Calculated properties

Within r2SCAN, As at the Σ19 (116) symmetric tilt grain boundary about [1-10] in bcc Mo (substituting for Mo 0.9 Å from the boundary plane, one solute atom per 0.61 nm²) (remark: this method missed its lab check) is found to have an E_seg vs. substitutional solute in bulk Mo (E_seg < 0: segregation favored) of -1.70 eV.